{"compound": "CdPtF6", "space_group": "R-3, No. 148", "method": "GGA-PBE", "net magnetization [Bohr magnetons per atom]": 0.00}
{"compound": "CsCl-type YAu", "method": "GGA-PBE", "ΔE_f [eV/atom]": -0.88}
{"compound": "Cu3MnO4", "space_group": "Pmma, No. 51", "method": "r²SCAN", "ΔE_f [eV/atom]": -1.15}
{"compound": "LiNiAl2", "space_group": "Cmcm", "method": "r²SCAN", "crystallographic density D_x [g cm⁻³]": 3.38, "energy above the convex hull of competing phases [meV/atom]": 174, "E_coh per atom [eV/atom]": 3.66, "total density of states (TDOS) at E_F [per eV per atom]": 0.35}
{"compound": "VO2", "space_group": "P4/nmm", "method": "r²SCAN+U", "net magnetization [Bohr magnetons per atom]": 0.00}
{"compound": "Ca2H(BH4)3", "space_group": "I-4m2", "method": "r²SCAN", "crystallographic density D_x [g cm⁻³]": 1.40, "energy above the convex hull of competing phases [meV/atom]": 43, "E_coh per atom [eV/atom]": 3.33}
{"compound": "Zr2Al", "space_group": "I4_1/amd, No. 141", "method": "r²SCAN", "net magnetization [Bohr magnetons per atom]": 0.00}
{"compound": "Y4Mg3Pt2", "space_group": "P2/m", "method": "r²SCAN", "net magnetization [Bohr magnetons per atom]": 0.00}
{"compound": "Sr2ZrCl8", "space_group": "C2/c, No. 15", "method": "r²SCAN+rVV10", "ΔE_f [eV/atom]": -2.54}
{"compound": "Mn3RhAl4", "space_group": "P4/mmm, No. 123", "method": "r²SCAN", "ΔE_f [eV/atom]": -0.51}
{"compound": "CsFeO2", "space_group": "Pnma", "method": "GGA-PBE", "average volume per atom [Å^3/atom]": 18.9}
{"compound": "K3AuSe2", "space_group": "R-3c", "method": "HSE", "calculated energy gap [eV]": 3.06}